Calculated properties

When V4C2AsP3 in Pm is calculated with rVV10, the average distance d_avg from As to the 3 nearest atoms is 2.557 Å and the average distance d_avg from P to the 3 nearest atoms is 2.438 Å.
When ordered LaPtSb0.5As0.5 in C2/m is calculated with DFT (r2SCAN), the average distance d_avg from As to the 3 nearest atoms is 2.519 Å and the average distance d_avg from Sb to the 3 nearest atoms is 2.662 Å.